Calculated properties

Formula & Space group & Theory & Remark & Energy of formation [eV per atom] & observed \\
\hline
rhombohedral RhRbS₂ & R3̄m & WC & doubtful: it includes the strain energy of another functional's geometry & -0.8 & - \\
ZnAs2 & Pna21 & r²SCAN & - & -0.2 & ZnAs2 (P21/c): formation enthalpy = -10 kcal/mol (298 K) \\